{"compound": "InZn2Ca2", "space_group": "Immm", "method": "PBEsol", "density of states N(E) averaged over approximately EF ± 0.2 eV [states/eV per atom]": 0.495, "isotropic shear modulus μ (Hill approximation) [GPa]": 26.78, "Young's modulus E in the Hill approximation [GPa]": 67.27, "orientationally averaged unscreened plasma frequency [eV]": 4.641, "product of resistivity and electron mean free path, averaged over directions [10⁻¹⁶ Ω m²]": 15.27, "Poisson's ratio νH in the Hill approximation": 0.256}
{"compound": "AgZn", "space_group": "P4/nmm", "method": "r2SCAN", "theoretical E_gap [eV]": 0.0, "experiment": "AgZn (phase not stated): band gap = 0 eV (metallic, no gap)"}
{"compound": "TaNb3AsSb3", "space_group": "Pmm2", "method": "r2SCAN", "remark": "without LO-TO splitting", "highest optical phonon frequency at Γ [1/cm]": 243}
{"compound": "Sn2ZrHfS8", "space_group": "C2/m", "method": "LDA", "remark": "doubtful: it includes the strain energy of another functional's geometry", "ΔH_mix relative to ZrSnS4 (P2/m) and HfSnS4 (P2/m) [meV atom⁻¹]": 0.168}
{"compound": "Ga6Se5S", "space_group": "P3m1", "system": "+0.8% uniaxial strain along [1-100]", "method": "rVV10", "average volume per atom [Å³/atom]": 25}
{"compound": "lithium zinc arsenide (LiZnAs)", "space_group": "R-3m", "method": "BEEF-vdW", "enthalpy of formation [eV/atom]": -0.4}
{"compound": "Mo2SiGe3", "space_group": "Cm", "method": "SCAN", "remark": "doubtful: the average over energy may be far from the value at the Fermi level itself, and can even change the other way", "density of states N(E) averaged over approximately EF ± 0.2 eV [states/eV per atom]": 0.119}
{"compound": "Sc2Sr3O6", "space_group": "I4/mmm", "method": "r2SCAN", "lattice parameter along the a axis [Å]": 4.057, "c [Å]": 20.07, "density ρ [g/cc]": 4.513, "average nearest-neighbor distance [Å]": 2.137}
{"compound": "CaGeC", "space_group": "P4/nmm", "method": "r2SCAN", "average volume per atom [Å³/atom]": 18}
{"compound": "LaCaSe2", "space_group": "P4/mmm", "method": "LDA", "remark": "without LO-TO splitting", "highest optical phonon frequency at Γ [1/cm]": 203}
{"compound": "Hf2ZrSSe5", "space_group": "P3m1", "system": "constrained to the ZrPt2SSe5 lattice", "method": "rVV10", "density of states N(E) averaged over approximately EF ± 0.2 eV [states/eV per atom]": 0.132}
{"compound": "HgTi", "space_group": "P4/nmm", "method": "PBEsol", "remark": "doubtful", "density of states N(E) averaged over approximately EF ± 0.2 eV [states/eV per atom]": 0.802, "mean Fermi speed [10⁵ m/s]": 3.459}
{"compound": "ZnPt2ScCa", "space_group": "I-4m2", "method": "HISS", "density of states N(E) averaged over approximately EF ± 0.2 eV [states/eV per atom]": 0.397}
{"compound": "Cd2GeSe4", "space_group": "I-42m", "system": "+2.4% biaxial strain in the (001) plane, other dimensions held", "method": "LDA", "strain energy per atom [meV atom⁻¹]": 5.557, "avg. in-plane stress (+ = tension) [GPa]": 1.460}
{"compound": "MoYGe", "space_group": "P4/nmm", "system": "constrained to the YTaGe lattice", "method": "PET-OMat-S (machine-learned potential)", "minimum optical phonon frequency ω_min at the Γ point (imaginary modes negative) [1/cm]": 12.18}
{"compound": "NaZnCdAlSe3S", "space_group": "P1", "method": "MACE-MPA-0 (machine-learned potential)", "compression modulus [GPa]": 41}